Computed values

formula & symmetry & method & result \\
\hline
Y$_{2}$Ni$_{2}$Pt$_{5}$Zn & P4/mbm & r²SCAN & d$_{NN}$(Ni–Pt) 2.52 angstrom; d$_{NN}$(Y–Ni) 2.61 angstrom; d$_{NN}$(Pt–Zn) 2.77 angstrom \\
CaBeAsH & R-3m & r²SCAN & d$_{NN}$(Be–H) 1.51 angstrom; d$_{NN}$(Be–As) 2.33 angstrom; d$_{NN}$(Ca–H) 2.36 angstrom; d$_{NN}$(Ca–As) 2.88 angstrom \\
In$_{3}$Ga$_{2}$Sn$_{3}$ & P-1 & r²SCAN & smallest gallium–gallium separation d$_{min}$ 2.59 angstrom; d$_{NN}$(Ga–Sn) 2.82 angstrom; d$_{NN}$(In–Sn) 2.94 angstrom \\
ScZr5Cu6 & Immm & r²SCAN & d$_{NN}$(Sc–Cu) 2.69 angstrom; d$_{NN}$(Zr–Cu) 2.75 angstrom \\